DFT results

NiCu, (001) slab, ~8 Å thick ({311} of the parent cubic lattice), outermost Cu replaced by Fe by LDA → mean nearest-neighbor separation 2.359 Å, z_max − z_min of the atomic positions 7.021 Å, minimum distance d_min from a substitution site to any atom in the rest of the slab 2.339 Å
CsCl-type MgRh (space group No. 221), (1 1 0) surface, 4.4 Å thick film by PBE → mean nearest-neighbor separation 2.657 Å, vertical distance between the film's topmost and bottommost nuclei 2.867 Å, min. internuclear distance 2.646 Å
TiMo3Te8 (space group No. 6), 2D slab, 1 layer thick by PBE+D3(BJ) → mean nearest-neighbor separation 2.731 Å, z_max − z_min of the atomic positions 10.68 Å, lattice constant a 3.396 Å, unit cell dimension b 6.436 Å
Bi3SbTe6 (space group No. 6), 2D slab, 1 layer thick by r2SCAN+D3(BJ) → mean nearest-neighbor separation 3.054 Å, z_max − z_min of the atomic positions 7.529 Å, lattice constant a 4.343 Å, unit cell dimension b 7.537 Å